Simulation summary

Calculations on the reaction O-AlCl(OH)* + H2O → O-Al(OH)2* + HCl (co-reactant's ligand exchange; following O-H* + AlCl3 → O-AlCl2* + HCl and then O-AlCl2* + H2O → O-AlCl(OH)* + HCl; the grafted Al is bonded to one O and one OH of the surface) on α-cristobalite SiO$_2$(101) with a single-silanol density of 4.9 nm⁻² (in-plane supercell area of 1.63 nm²) with transition-state theory on RPBE//r2SCAN+rVV10 (remark: r2SCAN+rVV10 missed its lab check on barriers; a higher saddle may lie on the way) yield a log10 of the rate constant of crossing the barrier in s⁻¹ (from the adsorbed state, 400 °C) of 5.8.